Computed values

formula, system, method, remark, result
substitutional Te on the Si site at the GaP/Si(001) interface, 1.69×10¹⁴/cm², r²SCAN, -, dopant segregation energy (interface minus Si bulk) -0.23 eV
Se replacing N at the interface between Al0.25Ga0.75N and the GaN(0001) substrate, 2.85×10¹⁴/cm², r²SCAN, -, energy of segregation to the interface from within GaN -0.01 eV; energy of segregation to the interface from within Al0.25Ga0.75N -0.20 eV; E(dopant in Al0.25Ga0.75N) − E(dopant in GaN) 0.19 eV
As in place of Si at the interface of Y3Si5(0001) on Si(111), 1.3×10¹⁴ per cm², r²SCAN, a lone dopant may differ; an idealized interface; this method failed its lab check, "dopant segregation energy (interface minus Si bulk) -0.81 eV; energy of segregation to the interface from within Y3Si5 0.59 eV; ΔE for impurity transfer (bulk Si → bulk Y3Si5) -1.39 eV; ΔφBn, doped minus clean interface 0.00 eV"
interstitial O at the Si0.5Ge0.5/Ge(001) interface, 0.78×10¹⁴/cm², r²SCAN, the alloy is an ordered stand-in, dopant segregation energy (interface minus Ge bulk) -1.85 eV; energy of segregation to the interface from within Si0.5Ge0.5 0.01 eV; band offset shift (Si0.5Ge0.5 − Ge) 0.01 eV
Sn in place of Ge or Si at the interface of Si0.5Ge0.5 on Si(001), 1.69×10¹⁴ per cm², r²SCAN, the alloy is an ordered stand-in, dopant segregation energy (interface minus Si bulk) -0.04 eV; energy of segregation to the interface from within Si0.5Ge0.5 -0.01 eV; ΔE for impurity transfer (bulk Si → bulk Si0.5Ge0.5) -0.03 eV; band offset shift (Si0.5Ge0.5 − Si) 0.00 eV
germanium substituting for gallium at the Pt(001)/GaN(0001) interface, 1.42×10¹⁴/cm², r²SCAN, the reference site may not be converged; a lone dopant may differ; an idealized interface; this method failed its lab check on Si and Ge, energy of segregation to the interface from within GaN -1.71 eV
H as an interstitial at the interface of Sc3Si5(11-20) on Si(001), 0.56×10¹⁴ per cm², r²SCAN, an idealized interface; this method failed its lab check, "dopant segregation energy (interface minus Si bulk) -1.61 eV; energy of segregation to the interface from within Sc3Si5 -0.01 eV; ΔφBn, doped minus clean interface 0.00 eV"
Si→Sn substitution at the NiSi(010)/Si(001) junction interface, 0.84×10¹⁴/cm², r²SCAN, an idealized interface; this method failed its lab check, "dopant segregation energy (interface minus Si bulk) -0.39 eV; energy of segregation to the interface from within NiSi -0.90 eV; ΔφBn, doped minus clean interface -0.03 eV"
Se in place of N at the interface of In0.25Ga0.75N on GaN(0001), 2.85×10¹⁴ per cm², r²SCAN, -, energy of segregation to the interface from within GaN -0.50 eV; energy of segregation to the interface from within In0.25Ga0.75N -0.15 eV; E(dopant in In0.25Ga0.75N) − E(dopant in GaN) -0.35 eV
Sb replacing Ge or Si at the interface between Si0.5Ge0.5 and the Si(111) substrate, 1.95×10¹⁴/cm², r²SCAN, the alloy is an ordered stand-in, dopant segregation energy (interface minus Si bulk) 0.01 eV; energy of segregation to the interface from within Si0.5Ge0.5 -0.07 eV; ΔE for impurity transfer (bulk Si → bulk Si0.5Ge0.5) 0.08 eV
Ga- or In-site Cd at the In0.5Ga0.5As-on-InP(001) interface, 0.72×10¹⁴/cm², r²SCAN, -, energy of segregation to the interface from within InP -0.19 eV; energy of segregation to the interface from within In0.5Ga0.5As 0.08 eV
Se substituting for Ge or Si at the C49-TiSi2(010)/Si0.5Ge0.5(001) interface, 1.62×10¹⁴/cm², HSE06, a lone dopant may differ; an idealized interface; the same calculation in r2SCAN failed its lab check, "energy of segregation to the interface from within Si0.5Ge0.5 -2.96 eV; difference in dopant formation energy, interface minus bulk C49-TiSi2 -2.62 eV; partition energy between C49-TiSi2 and Si0.5Ge0.5 (E in C49-TiSi2 minus E in Si0.5Ge0.5) -0.34 eV"
fluorine in an interstitial site at the 4H-SiC(0001)/TiN(111) interface, 0.76×10¹⁴/cm², r²SCAN, the contact is strongly strained; the reference site may not be converged; an idealized interface; this method failed its lab check on Si and Ge, "dopant segregation energy, 4H-SiC bulk to interface -1.54 eV; energy of segregation to the interface from within TiN -1.32 eV"
As- or P-site Te at the In0.5Ga0.5As-on-InP(001) interface, 1.43×10¹⁴/cm², HSE06, -, energy of segregation to the interface from within InP -0.12 eV; energy of segregation to the interface from within In0.5Ga0.5As 0.06 eV; E(dopant in In0.5Ga0.5As) − E(dopant in InP) -0.18 eV
Sc_Ti at the Ti5Si3(10-11)/Si(001) interface, 1.69×10¹⁴/cm², r²SCAN, the contact is strongly strained; an idealized interface; this method failed its lab check, energy of segregation to the interface from within Ti5Si3 -0.74 eV
Al0.25Ga0.75N on GaN(0001) with H incorporated interstitially at the interface, 2.85×10¹⁴/cm², r²SCAN, -, energy of segregation to the interface from within GaN 0.00 eV; energy of segregation to the interface from within Al0.25Ga0.75N 0.02 eV; E(dopant in Al0.25Ga0.75N) − E(dopant in GaN) -0.02 eV; shift in band alignment of Al0.25Ga0.75N with respect to GaN -0.08 eV
Ga- or In-site Be at the In0.25Ga0.75As-on-GaAs(001) interface, 0.78×10¹⁴/cm², r²SCAN, -, energy of segregation to the interface from within GaAs -0.09 eV; energy of segregation to the interface from within In0.25Ga0.75As 0.00 eV
F as an interstitial at the interface of In0.5Ga0.5As on InP(001), 1.43×10¹⁴ per cm², HSE06, -, energy of segregation to the interface from within InP -0.20 eV; energy of segregation to the interface from within In0.5Ga0.5As -0.17 eV; E(dopant in In0.5Ga0.5As) − E(dopant in InP) -0.03 eV
Ge- or Si-site Sn at the SiO2-on-Si0.75Ge0.25(001) interface, 1.66×10¹⁴/cm², r²SCAN, an idealized interface; this method failed its lab check, "energy of segregation to the interface from within Si0.75Ge0.25 -0.12 eV; ΔV_dopant (electron energy, SiO2 − Si0.75Ge0.25) -0.01 eV"
"Ga replacing Si at the interface between Si(110) and SiO2, graded interface structure", 1.59×10¹⁴/cm², r²SCAN, an idealized interface; this method failed its lab check, dopant segregation energy (interface minus Si bulk) -0.12 eV
"Au/GaAs junction, Au(001) on GaAs(001), with In_Ga at the interface", 0.78×10¹⁴/cm², r²SCAN, an idealized interface; this method failed its lab check on Si and Ge, "energy of segregation to the interface from within GaAs -0.30 eV; ΔφBn, doped minus clean interface 0.01 eV"
"Se replacing Si at the interface between Si(110) and SiO2, abrupt interface structure", 0.8×10¹⁴/cm², r²SCAN, another sort of site lies lower; an idealized interface; this method failed its lab check, "dopant segregation energy (interface minus Si bulk) -1.12 eV; electron potential energy step due to the dopant, SiO2 side minus Si side 0.02 eV"
Al_Si at the NiSi2(001)/Si(001) interface, 1.69×10¹⁴/cm², HSE06, the reference site may not be converged; an idealized interface; the same calculation in r2SCAN failed its lab check, dopant segregation energy (interface minus Si bulk) -1.92 eV; energy of segregation to the interface from within NiSi2 0.18 eV; ΔE for impurity transfer (bulk Si → bulk NiSi2) -2.11 eV
C49-TiSi2(131) contact to Si(111) with interstitial fluorine at the interface, 1.3×10¹⁴/cm², r²SCAN, another sort of site lies lower; a lone dopant may differ; an idealized interface; this method failed its lab check, "dopant segregation energy (interface minus Si bulk) -1.50 eV; difference in dopant formation energy, interface minus bulk C49-TiSi2 -3.67 eV; dopant partition energy in C49-TiSi2 relative to the interior of silicon 2.17 eV; ΔφBn, doped minus clean interface -0.13 eV"
selenium substituting for nitrogen at the Pt(311)/GaN(10-10) interface, 2.02×10¹⁴/cm², r²SCAN, the reference site may not be converged; a lone dopant may differ; an idealized interface; this method failed its lab check on Si and Ge, energy of segregation to the interface from within GaN -3.10 eV
Ni in place of Ti at the interface of C49-TiSi2(131) on Si(111), 1.3×10¹⁴ per cm², HSE06, another sort of site lies lower; a nearly equal site gives another shift; an idealized interface; the same calculation in r2SCAN failed its lab check, "difference in dopant formation energy, interface minus bulk C49-TiSi2 -1.27 eV; ΔφBn, doped minus clean interface 0.02 eV"
"C-for-Si substitution at the TiSi2(111)/Si(001) interface, TiSi2 in the C54 phase", 1.12×10¹⁴/cm², r²SCAN, another sort of site lies lower; a lone dopant may differ; an idealized interface; this method failed its lab check, "dopant segregation energy (interface minus Si bulk) -1.28 eV; dopant segregation energy, C54 TiSi2 bulk to interface -2.71 eV; ΔE(Si → C54-TiSi2) for the dopant, bulk to bulk 1.43 eV; ΔφBn, doped minus clean interface -0.01 eV"
Li_i at the Ge/Si(111) heterointerface, 1.95×10¹⁴/cm², HSE06, -, dopant segregation energy (interface minus Si bulk) 0.05 eV; dopant segregation energy (interface minus Ge bulk) -0.10 eV; transfer energy from bulk Si to bulk Ge 0.15 eV
P in place of Si at the interface of TiSi(111) on Si(001), 1.12×10¹⁴ per cm², HSE06, the reference site may not be converged; an idealized interface; the same calculation in r2SCAN failed its lab check, dopant segregation energy (interface minus Si bulk) -1.27 eV; energy of segregation to the interface from within TiSi -0.36 eV; ΔE for impurity transfer (bulk Si → bulk TiSi) -0.91 eV
interstitial Cl at the Si0.5Ge0.5/Si(110) interface, 1.19×10¹⁴/cm², HSE06, the alloy is an ordered stand-in, dopant segregation energy (interface minus Si bulk) -0.19 eV; energy of segregation to the interface from within Si0.5Ge0.5 0.03 eV; ΔE for impurity transfer (bulk Si → bulk Si0.5Ge0.5) -0.22 eV
Al- or Ga-site Sc at the Al0.5Ga0.5As-on-GaAs(001) interface, 1.56×10¹⁴/cm², HSE06, -, energy of segregation to the interface from within GaAs -0.09 eV; energy of segregation to the interface from within Al0.5Ga0.5As 0.03 eV; E(dopant in Al0.5Ga0.5As) − E(dopant in GaAs) -0.12 eV; shift in band alignment of Al0.5Ga0.5As with respect to GaAs 0.02 eV
"interstitially incorporated H at the TiSi2(010)/Si(001) interface, TiSi2 in the C54 phase", 1.35×10¹⁴/cm², r²SCAN, the contact is strongly strained; an idealized interface; this method failed its lab check, "dopant segregation energy (interface minus Si bulk) -1.66 eV; dopant segregation energy, C54 TiSi2 bulk to interface -0.39 eV; ΔE(Si → C54-TiSi2) for the dopant, bulk to bulk -1.27 eV"